First-principles data

Ag2ZnGeTe4 (space group I-4), temperature: 300 | r²SCAN+rVV10 | r2SCAN-BTE phonon thermal conductivity at 300 K, maximised over all directions: 1.25 W m⁻¹ K⁻¹ | Tr(κ_L)/3 of the isotopically pure material at 300 K (BTE, r2SCAN functional): 1.25 W m⁻¹ K⁻¹ | Γ_4ph/Γ_total of heat-carrying phonons at 300 K (r2SCAN, BTE): 26.1 % | phonon mean free path at which the normalized cumulative κ_L reaches 0.5 (BTE with r2SCAN, T = 300 K): 45.0 nm | lattice thermal conductivity along the a axis at 300 K from the Boltzmann transport equation with r2SCAN: 1.24 W m⁻¹ K⁻¹ | BTE-calculated b-direction phonon thermal conductivity κ_ph at 300 K in r2SCAN: 1.24 W m⁻¹ K⁻¹
chalcopyrite ZnSiSb2, temperature: 300, mass of: Si, mass: 118.7 | Boltzmann equation in r²SCAN, with Si's mass set to 118.7 | directionally averaged κ_L at 300 K from the r2SCAN phonon BTE with one element's mass altered: 17.35 W m⁻¹ K⁻¹ | largest principal value of the r2SCAN BTE lattice thermal conductivity tensor at 300 K with the mass of one element artificially altered: 17.83 W m⁻¹ K⁻¹ | r2SCAN BTE phonon thermal conductivity κ_ph in the direction of poorest heat conduction at 300 K, with one element assigned a different mass: 17.11 W m⁻¹ K⁻¹ | κ_L,max/κ_L,min at 300 K (r²SCAN, BTE, mass of one element modified): 1.04 | κ_lat (avg., isotopically pure, 300 K, r2SCAN-BTE, mass of one element modified): 17.75 W m⁻¹ K⁻¹ | mean phonon Γ/ω at 300 K (r2SCAN BTE, atomic mass of one species altered): 0.68 %
Cd2ZnBe7Te10 (space group #115), (100) face | r²SCAN+rVV10 | surface formation energy: 0.48 J m-2
TiSnF6 (space group #1) | DD-r²SCANH with spin-orbit coupling | minimum direct energy gap less the fundamental gap with the dielectric-dependent hybrid DD-r²SCANH: 0.03 eV